Calculated properties

crystal  symmetry  case  method  remark  result
hcp Ti  -  -0.8% biaxial strain in the (0001) plane  DFT (r2SCAN)  without LO-TO splitting  highest-frequency Γ mode without LO–TO splitting 172 cm-1
Sr2Zr2OSe5  Amm2  -  MACE-MPA-0 (machine-learned potential)  -  volume 27.2 Å3/atom
MoSSe  P3m1  -  rev-vdW-DF2  -  volume 18.9 Å3/atom
Ti2NbN3  I4/mmm  -  PET-OMAD-S (machine-learned potential)  -  elastic stiffness coefficient c44 103.1 GPa; Poisson's ratio (Hill) 0.263; polycrystalline P-wave velocity 8.307 km s⁻¹; isotropic aggregate VS 4.709 km s⁻¹; elastic Debye temperature θD 730.0 K